Calculated properties

According to r²SCAN+rVV10, RbHoSe2 (10-14) deposited on hexagonal MoTe2 (0001), fit 2 has a work of interfacial separation of 0.314 J m-2, a d_min (film–substrate) of 3.71 Å and a potential step due to the interface dipole of -0.344 eV.
According to DFT (r2SCAN), AlB3Fe10 [Fm-3m, no. 225] has a ΔEf of -0.12 eV/atom.
At the r²SCAN+rVV10 with HSE06 band edges level, a film of Ba2SnO4 (001) on Ba5Ta4O15 (0001) shows a valence-band offset (Ba2SnO4 minus Ba5Ta4O15) of 0.934 eV and a conduction-band offset (Ba2SnO4 minus Ba5Ta4O15) of 1.01 eV.
According to r²SCAN+rVV10 with HSE06 band edges, 1L-TiS3 supported on Co (0001) (remark: the sheet didn't stay whole; this method failed a lab check: a barrier's change between two contacts, against spectra) has an n-type barrier height of 0.143 eV and a p-type barrier height of 0.972 eV.
According to r²SCAN+rVV10, MgAl2C2 (10-11) deposited on CuInS2 (101) has a work of interfacial separation of 0.936 J m-2, a d_min (film–substrate) of 1.95 Å and a potential step due to the interface dipole of -0.900 eV.
According to r²SCAN+rVV10, P42/mnm CrO2(100) on Fm-3m Au(100) has a work of interfacial separation of 1.20 J m-2, a d_min (film–substrate) of 2.17 Å and a work function of CrO2 minus that of Au of 1.32 eV.
At the r²SCAN+rVV10 level, Bi2Se3 (0001) deposited on TlInTe2 (100), fit 2 shows a work of interfacial separation of 0.221 J m-2, a d_min (film–substrate) of 3.54 Å and a potential step due to the interface dipole of 0.0470 eV.
At the DFT (r2SCAN) level, BFeW [Pnma, no. 62] shows a ΔEf of -0.30 eV/atom.
At the r²SCAN+rVV10 with HSE06 band edges level, LaOBr on PtO2 shows a conduction-band offset (LaOBr minus PtO2) of 2.42 eV.
At the DFT (r2SCAN) level, Ag3Pt deposited on amorphous HfO2 (remark: a learned potential made the glass; this method failed a lab check: effective work function on HfO₂) shows an effective work function of 4.33 eV.
At the r²SCAN+rVV10 level, BaNiO3 (10-10) deposited on BeS (110) shows a work of interfacial separation of 0.528 J m-2, a d_min (film–substrate) of 1.55 Å and a potential step due to the interface dipole of -2.00 eV.
According to DFT (r2SCAN), CuAl2-type FeSn2 has a r2SCAN-calculated adhesion work W_adh at the interface with MgO(001) of 0.27 J m-2, a MgO(001) interface energy σ_int from r2SCAN DFT of 1.72 J m-2 and a Wad/W_coh on MgO(001) (r2SCAN) of 0.15.
At the r²SCAN+rVV10 with HSE06 band edges level, Ac (111) on AlN (10-10) (remark: this method failed a lab check: a barrier's change between two metals on one substrate) shows an n-type barrier height of 2.57 eV and a p-type barrier height of 3.07 eV.
According to r²SCAN+rVV10, CoSn2 (110) deposited on Mo (110) has a work of interfacial separation of 3.16 J m-2, a d_min (film–substrate) of 2.59 Å and a work function of CoSn2 minus that of Mo of -0.236 eV.
According to r²SCAN+rVV10 with HSE06 band edges, monolayer MgCl2 stacked on monolayer WTeS has a conduction-band offset (MgCl2 minus WTeS) of 2.63 eV.
At the DFT (r2SCAN) level, α-Si3Ta5 shows a density of 13.01 g/cm³, an atomization energy per atom of 7.34 eV/atom and a density of states at the Fermi level of 0.417 per eV per atom. Experimentally, it has a density of 13.06 g/cm³ (X-ray).
At the r²SCAN+rVV10 with HSE06 band edges level, a film of RbLaS2 (10-11) on GaAs (110) shows a valence-band offset (RbLaS2 minus GaAs) of -1.69 eV and a conduction-band offset (RbLaS2 minus GaAs) of 0.435 eV.
At the r²SCAN+rVV10 with HSE06 band edges level, a film of tetragonal HfO2 (001) on AlGaAs2 (001) [zincblende (100)] shows a valence-band offset (HfO2 minus AlGaAs2) of -4.37 eV and a conduction-band offset (HfO2 minus AlGaAs2) of 0.181 eV.
At the r²SCAN+rVV10 level, 1L-GaSe supported on Pt3Sn (111) shows an unrelaxed interfacial cleavage energy of 0.670 J m-2, a height of the monolayer above the substrate surface of 2.67 Å, a WF of the contact of 5.25 eV and a change in E_vac after adding the 2D layer of -0.984 eV.
At the r²SCAN+rVV10 with HSE06 band edges level, F-43m TiCoSb(110) on Fd-3m Ge(100), fit 2 shows a valence-band offset (TiCoSb minus Ge) of -0.839 eV and a conduction-band offset (TiCoSb minus Ge) of -0.110 eV.
According to r²SCAN+rVV10 with HSE06 band edges, a film of Ca2V2O7 (001) on Na2HgO2 (110) has a valence-band offset (Ca2V2O7 minus Na2HgO2) of -1.05 eV and a conduction-band offset (Ca2V2O7 minus Na2HgO2) of 0.672 eV.
According to r²SCAN+rVV10 with HSE06 band edges, P63/mmc Mo2GaC(0001) on Fm-3m MgS(100) (remark: this method failed a lab check: a barrier's change between two metals on one substrate) has an n-type barrier height of 0.316 eV and a p-type barrier height of 3.52 eV.
According to DFT (r2SCAN), the (110) surface of chalcopyrite As2BeSi has a surface energy per unit area of 1.00 J m-2.
According to r²SCAN+rVV10 with HSE06 band edges, I4/mmm CsAuCl3(112) on Pnma GeS(001) has a valence-band offset (CsAuCl3 minus GeS) of -0.769 eV and a conduction-band offset (CsAuCl3 minus GeS) of -1.62 eV.
At the r²SCAN+rVV10 with HSE06 band edges level, P-4m2 HgCdTe2(001) [zincblende (100)] on P42/mnm MgSb2O6(100) shows a valence-band offset (HgCdTe2 minus MgSb2O6) of 3.53 eV and a conduction-band offset (HgCdTe2 minus MgSb2O6) of 0.695 eV.
At the r²SCAN+rVV10 level, the Sn (100)/MgAl2O4 (001) (spinel structure) interface shows an interfacial spacing d of 3.15 Å.
According to HSE06 with spin–orbit coupling, Al0.75Ga0.25N/In0.1875Al0.8125N on Al0.5Ga0.5N(0001) has a conduction-band offset (In0.1875Al0.8125N minus Al0.75Ga0.25N) of -0.703 eV and a calculated Eg(Al0.75Ga0.25N) of 4.79 eV.
According to r²SCAN+rVV10 with HSE06 band edges, a film of AgAlSe2 (101) on LaOF (101), fit 2 has a valence-band offset (AgAlSe2 minus LaOF) of 1.26 eV and a conduction-band offset (AgAlSe2 minus LaOF) of -2.82 eV.
At the r²SCAN+rVV10 level, YSb (100) deposited on Cu3Al (001) shows a work of interfacial separation of 1.50 J m-2, a d_min (film–substrate) of 2.55 Å and a work function of YSb minus that of Cu3Al of -0.716 eV.
At the r²SCAN+rVV10 level, the Cu (111)/Al2O3 (01−12) (corundum structure) interface (remark: this method failed a lab check: a work of adhesion's change between two substrates) shows a work of separation (WoS) of 1.15 J m-2, a min(W_sep, 2γ_metal) of 1.15 J m-2 and a θc of 112 °. Experiment gives Cu on Al2O3 a work of adhesion of 0.49 J/m² (liquid metal, at metal's melting point).
At the r²SCAN+rVV10 with HSE06 band edges level, I-42d CuGaSe2(101) on P41212 TeO2(110) shows a valence-band offset (CuGaSe2 minus TeO2) of 1.73 eV and a conduction-band offset (CuGaSe2 minus TeO2) of -1.03 eV.
At the r²SCAN+rVV10 with HSE06 band edges level, RhSi (110) on ZnGeAs2 (110) (remark: this method failed a lab check: a barrier's change between two metals on one substrate) shows an n-type barrier height of 0.537 eV and a p-type barrier height of 0.485 eV.